Computed values

Hf2Ge (I4/mcm), Ta substituting for Hf, 1 in 16 | HSE03 | average DOS within approximately ±0.4 eV of the Fermi level 0.318 states/eV per atom
Hf₃GaN (Cmcm), neutral Hf vacancy defect (15-fold site), supercell size: 30 atoms | DFT (r2SCAN) | average DOS within approximately ±0.4 eV of the Fermi level 0.454 states/eV per atom